Computed values

AlGa2Ta8GeC4 in No. 44 by PET-OMAD-S (machine-learned potential) → G_VRH 100.2 GPa, VRH Young's modulus 255.0 GPa, frequency of the highest optical mode at Γ in the computed cell 689.6 1/cm, energy of mixing ΔE_mix (reference states: Ta4GaAlC2 and Ta4GaGeC2, both in space group P-6m2) 8.879 meV/atom, Poisson's ratio (Voigt–Reuss–Hill average) 0.273, polycrystalline P-wave velocity 4.997 km s⁻¹